First-principles data

| Compound | Space group | Case | Functional | Remark | Result |
|---|---|---|---|---|---|
| TiPd2In | P4/mmm | - | r2SCAN+SOC | - | electronic density of states near the Fermi level (within about 0.2 eV) 0.552 states/eV per atom; mean magnitude of the group velocity on the Fermi surface 3.627 10⁵ m/s |
| Ir1 Mn1 Ni1 V1 | Pmmm | - | r2SCAN meta-GGA | doubtful | electronic density of states near the Fermi level (within about 0.2 eV) 0.780 states/eV per atom; mean magnitude of the group velocity on the Fermi surface 3.203 10⁵ m/s; spin polarization ratio near the Fermi energy -40.21 %; shear modulus (VRH average) 95.16 GPa; VRH-averaged elastic modulus E 245.6 GPa; maximum local spin moment 3.415 μ_B |
| Rb4PtAs2 | R-3m | at 3 GPa | vdW-DF3-opt2 | - | electronic density of states near the Fermi level (within about 0.2 eV) 0.862 states/eV per atom |
| Nb5 Se2 | I4/mmm | - | optB88-vdW | - | electronic density of states near the Fermi level (within about 0.2 eV) 0.797 states/eV per atom |